[TASK on r²SCAN geometries] SiGe (F-43m) with In on 6.25% of the Si sites (1.5×10²¹ cm⁻³), ordered alloy, periodic array of neutral dopants, at the undoped r2SCAN lattice, no spin-orbit coupling (remark: not checked against measurements): valence band maximum relative to the Fermi level = 0.440 eV, conduction band edge energy measured from the Fermi level = 1.366 eV
[HSE06 on r²SCAN+rVV10 geometries] vanadium-doped 2H-WS2 (P63/mmc) at a doping level of 7.7×10²⁰ atoms/cm³ (4.17% W-site substitution), periodically doped bulk layered solid, neutral dopants, cell held at the pristine r2SCAN+rVV10 size and shape, no spin-orbit interaction (remark: not checked against measurements): Fermi energy measured down from the top of the valence band in the dopant-free host with as many holes and a uniform neutralizing background = 0.469 eV
[HSE06 on r²SCAN geometries] SiGe (F-43m) with B on 3.12% of the Si sites (7.3×10²⁰ cm⁻³), ordered alloy, periodic array of neutral dopants, at the undoped r2SCAN lattice, no spin-orbit coupling (remark: not checked against measurements): energy of the VBM above the Fermi level for the undoped host at the same hole concentration, assuming rigid bands = 0.291 eV, N(E_F) of the undoped host with rigid bands at the same hole concentration = 4e+21 per eV per cm³
[LAK on r²SCAN geometries] gallium-doped 4H-SiC (P6_3mc) with [Ga_Si] = 7.6×10²⁰ cm⁻³ (1.56% of that sublattice), charge-neutral periodic doping, hexagonal site bonded to 4 carbon atoms, cell fixed to the undoped r2SCAN lattice, dopant site symmetry 3m, no spin-orbit interaction (remark: not checked against measurements; another form is close in energy, and other methods may prefer it): valence band maximum relative to the Fermi level = 0.114 eV, conduction band edge energy measured from the Fermi level = 3.070 eV
[r2SCAN meta-GGA] Si3Ge (P-4m2) with B on 4.17% of the Si sites (1.5×10²¹ cm⁻³), ordered alloy, periodic array of neutral dopants, site beside 4 Si, at the undoped r2SCAN lattice, site symmetry -42m, no spin-orbit coupling (remark: not checked against measurements; another form is close in energy, and other methods may prefer it): Fermi energy measured down from the top of the valence band in the dopant-free host with as many holes and a uniform neutralizing background = 0.428 eV
[HSE06 on r²SCAN geometries] SiGe (F-43m) with Tl on 3.12% of the Si sites (7.3×10²⁰ cm⁻³), ordered alloy, periodic array of neutral dopants, at the undoped r2SCAN lattice, no spin-orbit coupling (remark: not checked against measurements): energy of the VBM above the Fermi level for the undoped host at the same hole concentration, assuming rigid bands = 0.291 eV, N(E_F) of the undoped host with rigid bands at the same hole concentration = 4e+21 per eV per cm³
[r2SCAN meta-GGA] F-43m SiGe containing 2.2×10²⁰ cm⁻³ of Al_Ge defects (0.926% of Ge sites), ordered alloy phase, periodic dopants in the neutral charge state, undoped r2SCAN lattice vectors, spin-orbit effects omitted (remark: not checked against measurements): energy of the VBM above the Fermi level for the undoped host at the same hole concentration, assuming rigid bands = 0.137 eV, N(E_F) of the undoped host with rigid bands at the same hole concentration = 2.5e+21 per eV per cm³
[LAK on r²SCAN+rVV10 geometries] 2H-MoSe2 (P63/mmc) with As on 2.08% of the Se sites (6.7×10²⁰ cm⁻³), bulk layered crystal, periodic array of neutral dopants, at the undoped r2SCAN+rVV10 lattice, no spin-orbit coupling (remark: not checked against measurements): energy of the VBM above the Fermi level for the undoped host at the same hole concentration, assuming rigid bands = 0.292 eV, N(E_F) of the undoped host with rigid bands at the same hole concentration = 3.9e+21 per eV per cm³